DFT results

At the PBEsol+D3 level, Na3Rb2CsSb2 [R-3m] (remark: doubtful: it includes the strain energy of another functional's geometry) shows a formation energy of -0.4 eV per atom.
According to hybrid DFT (HSE06), LaYAl2 [Amm2] (on the lattice of LaYGa2) has a calculated band gap of 0.0 eV.
According to DFT (r2SCAN), MoHfN2 [Pnnm] has a formation energy of -1.0 eV per atom.
At the DFT (LDA) level, Zn3Au2Sr2Si3 [C2] shows a density of states within about 0.4 eV of the Fermi level of 0.348 states/eV per atom.
At the DFT (r2SCAN) level, In3Al3Fe4Mn2 [I4/mmm] (remark: doubtful: it relaxed to a cell whose proportions differ from the given one's by over 8%) shows a formation energy of 0.0 eV per atom.
According to DFT (r2SCAN), Be2Si2P3Sb [C2] has a hole mass (harmonic mean over directions) of 0.293 m_e and a highest zone-centre vibration of the computed cell of 572.3 cm⁻¹.
According to PET-OMAD-S (machine-learned potential), Mg2Zn2Se3Te [R3m] has a volume of 26 Å³ per atom.
At the DFT-PBEsol level, Cu4Cd4S7Se [P3m1] shows a lowest optical phonon at the zone centre (negative if imaginary) of 17.19 cm⁻¹.
According to DFT-PBEsol, TaTl2NaO4 [Cm] has a lowest optical phonon at the zone centre (negative if imaginary) of 36.62 cm⁻¹, a mean electronic relative permittivity of 4.537 and a long-wavelength refractive index (mean over directions) of 2.130.
According to DFT (LDA), ordered Zr0.5Ti0.5F3 [Fm-3m] (remark: not the ground state; doubtful: it includes the strain energy of another functional's geometry) has a formation energy of -3.6 eV per atom.
According to DFT-PBEsol, Zn6S2TeSe3 [P1] (uniaxial [001] strain of +0.75%) (remark: without LO-TO splitting) has a highest zone-center phonon frequency of 309 cm⁻¹.
At the hybrid DFT (HSE06) level, Sr3As2P [P-62m] shows a volume of 30 Å³ per atom.